Formula	Symmetry	System	Method	Remark	Result
the reaction AlH(CH3)2F* → Al(CH3)2F* + H* on Al/Ru-terminated RuAl(110)	-	-	optB88-vdW//rev-vdW-DF2	this method puts whole depositions too far uphill	reaction energy (each species adsorbed separately) -0.65 eV
aqueous-phase scission of the tin–oxygen bond in Sn(OH)3-OSn(OH)3 (a molecular model for SnO2) by the HF2⁻ ion	-	2 further explicit waters, etchant at 1 mol/L, an alternative to the lowest path found, a path on which the metal first binds the new group	PBE0-D3(BJ)/SMD//B3LYP-D4	this method missed its lab check; the metal has fewer neighbors than in many solids, so may react far more easily than its film; the metal may hold too few waters; ωB97M-V's barriers on metals are below measured ones; forms with a further bridge, which can be much lower, were left out	Gibbs energy barrier at 25 °C (largest rise from the reactants or any minimum reached first) 51.6 kJ/mol
adsorbate-free Al(111)	-	band of the bend of CH bonded to two C and Ru (mixed with the bend of CH bonded to two C; the 2nd highest in wavenumber of 6 such; one mode per cell) at the reacting site after the step RuCp2 → Ru(C5H5)* + C5H5*, 1.1 nm² cell	r²SCAN+rVV10	the product may have lower forms	share of the named motion in the band 77 %
ordered In0.25Al0.75As	P-43m	Pt(Al) defect, an ordered alloy	DD-RSH-CAM	-	distance from the Pt atom to its nearest neighbour, As (charge +1) 2.43 Å; displacement of the Pt atom from the lattice site (charge +1) 0.07 Å; distance from the Pt atom to its nearest neighbour, As (charge 0) 2.43 Å; displacement of the Pt atom from the lattice site (charge 0) 0.13 Å; distance from the Pt atom to its nearest neighbour, As (charge -1) 2.44 Å; displacement of the Pt atom from the lattice site (charge -1) 0.01 Å
regular Si–Si bond with an extra S near the interface of SiO2 on Si0.75Ge0.25(001) strained to the silicon lattice	-	1.6 Å into the Si0.75Ge0.25 from interface 1	r2SCAN	one site in one model; not checked against measurements	passivation reaction energy (negative if exothermic) exchanging atoms with orthorhombic S8 (Fermi level at mid-gap of Si0.75Ge0.25) -0.69 eV; passivation reaction energy (negative if exothermic) from H2S, releasing H2 (Fermi level at mid-gap of Si0.75Ge0.25) -0.41 eV
clean In0.5Ga0.5As(110)	-	F atom (in F3S, which has no bond to the surface; bonded to S; F-S 1.57 Å; one of 2 alike) of reacted SF6 (split into F3S (with no bond to the surface), F (on In), F (on As) and F (on Ga)), coverage 0.69 per nm²	r²SCAN ΔSCF on r²SCAN+rVV10 geometries	its lab check passed, but had no case like this; the alloy is an ordered stand-in; other products may be lower; less sure, as electrons probably drifted into a level that the hole pulls down; a charge-transfer final state, so the main line may lie higher	core-level F 1s binding energy (from the vacuum level of the adsorbate-free surface, calibrated to one measured line) 692.93 eV
vacancy-compensated Eu-doped Pca2₁ Hf0.5Zr0.5O2, Eu on 6.25% of cation sites and vacancies on 1.56% of O sites	-	stress-free, one quasi-random Hf15Zr15Eu2O63 cell, uniform polarization reversal with oxygen crossing the cation planes, through Pbcm	r²SCAN+rVV10	4f levels left out	volume per cation site (at the transition state) 33.26 Å³; computed band gap (at the transition state) 3.88 eV
amorphous In-Ga-O with In:Ga = 3:1	-	O atom (bonded to 4 In at 2.13 to 2.42 Å), defect-free, quenched sample 7	HSE06 on r²SCAN geometries	such values missed their lab check; a learned potential made the glass	quadrupole coupling C_Q of ¹⁷O 2.56 MHz
elementary step Rh(CH2CHCH2)(CO)2* → Rh(CH2CHCH)(CO)2* + H* over Al/Rh-terminated RhAl(110) with 15.8 Al adatoms per nm²	-	1.01 nm² cell	rev-vdW-DF2	this method missed its lab check on clean surfaces' barriers; the surface itself rearranges; it binds differently on the clean surface	energy of the transition state less that on the clean surface, both relative to the gas 1.68 eV
In-Ga-Zn oxide (amorphous, 4:1:1 metal atomic ratio)	-	O atom (neighbours In at 2.23 Å (which has 6 O), In at 2.23 Å (6 O), In at 2.23 Å (6 O)), defect-free, quenched sample 7	LAK ΔSCF on r²SCAN geometries	not checked against measurements; a learned potential made the glass	core-level O 1s binding-energy shift (relative to its element's mean in the defect-free film) -0.82 eV
In-Ga-Zn oxide (amorphous, 2:1:3 metal atomic ratio)	-	O atom (bonded to 2 In and 2 Zn at 1.90 to 2.21 Å), defect-free, quenched sample 6	HSE06 on r²SCAN geometries	such values missed their lab check; a learned potential made the glass	quadrupole coupling C_Q of ¹⁷O 3.50 MHz
adsorbate-free Ta(110)	-	C atom (in C10H8Mg; bonded to 2 C and Mg, and to 3 Ta of the surface; one of 2 alike) of reacted MgCp2 (split into C10H8Mg (on Ta) and 2 × H (on Ta)), coverage 0.81 per nm²	PBEsol ΔSCF on r²SCAN+rVV10 geometries	not checked against measurements; other products may be lower	core-level C 1s binding-energy shift (relative to C bonded to H, 2 C and Mg in gaseous MgCp2, after adding the adsorbate-free surface's work function) -1.29 eV
intermediate, acid hydrolysis of Ga-Sb in GaCl2(H2O)-SbH2 by H3O⁺ (aq), GaSb cluster model	-	3 further explicit waters, etchant at 1 mol/L, hydrolysis; at this point: with the bond whole and no new group other than water on the metal	ωB97M-V/SMD//B3LYP-D4	-	Ga-Sb Wiberg bond order (bond to the leaving group) 0.57; intrinsic atomic orbital charge on the leaving Sb 0.61 e
cluster of 3 gold atoms on the tungsten (110) surface with half a monolayer of oxygen ordered (2×1) in threefold hollow sites	-	lowest heaped or upright form	r²SCAN+rVV10	-	shortest Au-Au distance within the cluster 2.63 Å; shortest distance to a surface W atom 2.71 Å; net Bader charge on the cluster -0.75 e; net Hirshfeld spin moment on the cluster 0.0 μB; adhesion energy against the free cluster frozen in this shape (positive if bound) 6.21 eV
the product complex of the gas-phase ligand exchange Rh(acac)(cod) + SiH(CH3)3 → RhH(cod) + Si(CH3)3(OC(CH3)(CHC(CH3)(O)))	-	singlet; acac: acetylacetonate, cod: 1,5-cyclooctadiene	PBE0-D3(BJ)//ωB97X-D3(BJ)	not checked against measurements	enthalpy at 298 K relative to the separated reactants 20.7 kJ/mol
α-Al2O3	-	Hf(Al)-F(O), charge -1, spin 1/2, about C1 symmetry, nucleus: Al with 5 O at 1.81 to 2.05 Å, 2.68 Å from the atom with the most spin	r²SCAN on HSE06 geometries	-	quadrupole coupling eQVzz/h of ²⁷Al -10.1 MHz; net spin on the atom (in its Voronoi cell) 0.134 electrons
MoP	P-6m2	free-standing (11-20) slab, 0.65 nm thick,, 4 atomic layers, with 5.6 O atoms/nm² adsorbed in an ordered layer on the top face, 300 K, current along [0001]	PBEsol on rescaled r²SCAN geometries	not checked against measurements; a lower magnetic state may have been missed; functionals differ widely on its moments	ballistic conductance per width 4.08 G₀/nm; ballistic conductance per cross-sectional area 0.492 ×10¹⁵ S/m²; ratio to the bulk's ballistic conductance per area 0.648; ratio to the bulk's conductivity (at the same constant relaxation time) 0.350; ratio to the clean film's ballistic conductance (along the same crystal direction) 0.724
m-HfO2	-	W(Hf)-Sn(Hf), in its lowest form at each charge	DD-r²SCAN	not checked against measurements	relaxation volume (charge 0) -2.5 Å³
the gas-phase abstraction Cu(P(CH3)3)(acac) + O → Cu(CH3C(O)CHC(CH2)O)(P(CH3)3) + OH	-	acac: acetylacetonate	transition-state theory with Eckart tunneling on r²SCAN-D4//ωB97X-D3(BJ)	not checked against measurements; overstated, as the saddle lies below the reactants; the pair may be trapped as a complex	log10 of the rate constant in cm³ molecule⁻¹ s⁻¹ (100 °C, high-pressure limit) -9.2; log10 of the rate constant in cm³ molecule⁻¹ s⁻¹ (200 °C, high-pressure limit) -9.2; log10 of the rate constant in cm³ molecule⁻¹ s⁻¹ (300 °C, high-pressure limit) -9.2; log10 of the rate constant in cm³ molecule⁻¹ s⁻¹ (400 °C, high-pressure limit) -9.1
reaction Ru(hfac)2(CO)2* → Ru(CF3C(O)CC(CF3)O)(hfac)(CO)2* + H* on Ru(0001) precovered with 3.8 NH per nm²	-	1.59 nm² cell, hfac: hexafluoroacetylacetonate	rev-vdW-DF2	this method missed its lab check on clean surfaces' barriers; any barrier to entering the layer is left out	energy of the transition state relative to the gas-phase reactant -1.89 eV
metal–insulator–metal stack of o-Hf0.5Zr0.5O2 with W(001) as both electrodes	-	O atom (bonded to 2 Zr at 2.13 to 2.31 Å and 2 Hf at 2.17 to 2.30 Å; 3.5 Å from the defect's centre; 4.1 Å into the orthorhombic Hf0.5Zr0.5O2 from the electrode's outer plane that the polarization points away from) at interstitial H (1.5 Å into the orthorhombic Hf0.5Zr0.5O2 from the electrode's outer plane that the polarization points away from) in a stack	r²SCAN ΔSCF	atoms' shifts narrowly missed their lab check; one small model of the interface	core-level O 1s binding-energy shift (relative to the same atom without the defect) 0.02 eV
HfSiO4	I41/amd	B on Si's site next to P on Si's site, charge -1, spin 1/2, about C1 symmetry, nucleus: Si with 4 O at 1.62 to 1.63 Å, 5.49 Å from the atom with the most spin	HSE06	this charge is never the stable one	net spin on the atom (in its Voronoi cell) 0.001 electrons
reaction Ti(CH3NCH2)* → Ti* + CH3NCH2* on Si/Ti-terminated C54-TiSi2(131) (axes a < b < c)	-	-	harmonic transition-state theory on optB88-vdW//rev-vdW-DF2	the same calculation in rev-vdW-DF2 missed its lab check on barriers; no saddle was found on the path	log10 of the forward rate constant in s⁻¹ (200 °C) 5.9; log10 of the forward rate constant in s⁻¹ (300 °C) 7.2; log10 of the forward rate constant in s⁻¹ (400 °C) 8.2; log10 of the backward rate constant in s⁻¹ (300 °C, per site at unit coverages) 11.7
bixbyite yttria	-	Mn dopant on an Y site, charge +1, spin 3/2, on the Y site with 6 O at a mean 2.28 Å, about S6 symmetry, nucleus: O with 1 Mn at 2.00 Å and 3 Y at 2.34 to 2.36 Å, 2.0 Å from the atom with the most spin, mean of 6 alike	HSE06	-	isotropic ¹⁷O hyperfine coupling a 0.89 MHz; axial ¹⁷O hyperfine coupling b (A∥ = a + 2b) 4.39 MHz; quadrupole coupling eQVzz/h of ¹⁷O -4.96 MHz; field-gradient asymmetry η 0.17; net spin on the atom (in its Voronoi cell) -0.033 electrons; net s spin on the atom (in its PAW sphere) -0.001 electrons